Computed values

According to r2SCAN, a Zn atom (bonded to 4 O; 3.39 Å from the defect) at interstitial H (charge -1; as a hydroxyl; nearest metals Zn at 2.5 Å, Zn at 2.5 Å, Zn at 2.6 Å, Zn at 2.6 Å and Zn at 2.9 Å) in gallium zinc oxide (amorphous, 1 Ga per 5 Zn) (remark: such values missed their lab check; a learned potential made the glass; it may ionize in a larger cell; metals trap two of the electrons, and in HSE06 such forms are almost never as stable as charge +1; includes a lasting rearrangement of the glass) has a ⁶⁷Zn NQCC (C_Q) of 18.7 MHz and an asymmetry parameter η of the electric field gradient tensor of 0.70.
At the LAK on r2SCAN geometries level, a Zn atom (bonded to 4 O; 3.16 Å from the defect) at an O vacancy with one H 2.2 Å away (charge -1; as H on metal; the missing O was bonded to 1 Ga and 2 Zn; the metals nearest to the vacant site are In at 1.6 Å, In at 1.8 Å, Ga at 2.5 Å, Zn at 2.6 Å and Zn at 3.2 Å) in amorphous phase of In-Ga-Zn-O with 2:1:3 cation stoichiometry (remark: such values missed their lab check; a learned potential made the glass; the structure isn't a minimum in HSE06; metals trap two of the electrons, and in HSE06 such forms are almost never as stable as charge +1; includes a lasting rearrangement of the glass) shows a ⁶⁷Zn NQCC (C_Q) of 20.7 MHz.
According to LAK on r2SCAN geometries, a Zn atom (bonded to 4 O at 1.91 to 2.02 Å) in amorphous In-Ga-Zn oxide (In:Ga:Zn = 3:2:1) (defect-free, quenched sample 4) (remark: such values missed their lab check; a learned potential made the glass) has a ⁶⁷Zn NQCC (C_Q) of -15.5 MHz.
According to LAK on r2SCAN geometries, a Zn atom (bonded to 4 O at 1.91 to 2.08 Å) (the higher in coupling of 2 such) in gallium zinc oxide (amorphous, 1 Ga per 1 Zn) (quenched structure 8, no defects) (remark: such values missed their lab check; a learned potential made the glass) has a ⁶⁷Zn NQCC (C_Q) of 25.1 MHz.
According to LAK on r2SCAN geometries, a Zn atom (bonded to 5 O at 1.98 to 2.19 Å) in amorphous phase of In-Ga-Zn-O with 1:3:6 cation stoichiometry (quenched structure 5, no defects) (remark: such values missed their lab check; a learned potential made the glass) has a ⁶⁷Zn NQCC (C_Q) of 10.0 MHz.
According to r2SCAN, a Zn atom (bonded to 4 O; 3.00 Å from the defect) at an O vacancy holding two H (charge 0; as two H on metals; the missing O was bonded to 3 In and 1 Zn; nearest metals In at 1.7 Å, Zn at 2.3 Å, In at 2.4 Å, In at 2.7 Å and In at 3.6 Å) in indium zinc oxide (amorphous, 1 In per 3 Zn) (remark: such values missed their lab check; a learned potential made the glass) has a ⁶⁷Zn NQCC (C_Q) of 21.0 MHz and an asymmetry parameter η of the electric field gradient tensor of 0.33.
At the r2SCAN with semicore states level, a Zn atom (bonded to 4 O at 1.95 to 2.16 Å) in indium zinc oxide (amorphous, 2 In per 1 Zn) (quenched structure 8, no defects) (remark: such values missed their lab check; a learned potential made the glass) shows a ⁶⁷Zn NQCC (C_Q) of -25.1 MHz.
At the LAK on r2SCAN geometries level, a Zn atom (bonded to 4 O at 1.92 to 2.05 Å) in indium zinc oxide (amorphous, 1 In per 2 Zn) (quenched structure 6, no defects) (remark: such values missed their lab check; a learned potential made the glass; the sign means little, as η is near 1) shows a ⁶⁷Zn NQCC (C_Q) of 16.2 MHz.
According to r2SCAN, a Zn atom (bonded to 5 O; 3.97 Å from the defect) at an O vacancy (charge 0; the missing O was bonded to 1 In and 2 Ga; nearest metals Ga at 1.6 Å, In at 1.9 Å, Ga at 2.4 Å, Zn at 2.8 Å and In at 3.6 Å) in amorphous phase of In-Ga-Zn-O with 1:2:1 cation stoichiometry (remark: such values missed their lab check; a learned potential made the glass) has a ⁶⁷Zn NQCC (C_Q) of 12.1 MHz and an asymmetry parameter η of the electric field gradient tensor of 0.84.
According to r2SCAN, a Zn atom (bonded to 4 O; 3.33 Å from the defect) at an O vacancy with one H 2.0 Å away (charge -1; as H on metal; the missing O was bonded to 3 In and 1 Zn; the metals nearest to the vacant site are Zn at 1.5 Å, In at 2.0 Å, In at 2.3 Å, In at 2.8 Å and In at 3.0 Å) in amorphous In-Zn oxide (In:Zn = 1:1) (remark: such values missed their lab check; a learned potential made the glass; it may ionize in a larger cell; metals trap two of the electrons, and in HSE06 such forms are almost never as stable as charge +1) has a ⁶⁷Zn NQCC (C_Q) of -16.9 MHz and an asymmetry parameter η of the electric field gradient tensor of 0.87.
At the HSE06 on r2SCAN geometries level, a Zn atom (bonded to 4 O; 3.89 Å from the defect) at two interstitial H from a split H2 (charge 0; as one H on metal and a hydroxyl; the metals nearest to either H are Zn at 1.6 Å, Zn at 2.4 Å, Zn at 2.5 Å, In at 2.6 Å and In at 2.7 Å) in indium zinc oxide (amorphous, 1 In per 5 Zn) (remark: such values missed their lab check; a learned potential made the glass; includes a lasting rearrangement of the glass; the sign means little, as η is near 1) shows a ⁶⁷Zn NQCC (C_Q) of 12.5 MHz.
At the r2SCAN with semicore states level, a Zn atom (bonded to 6 O at 1.97 to 2.37 Å) in gallium zinc oxide (amorphous, 2 Ga per 1 Zn) (quenched structure 3, no defects) (remark: such values missed their lab check; a learned potential made the glass) shows a ⁶⁷Zn NQCC (C_Q) of 12.3 MHz.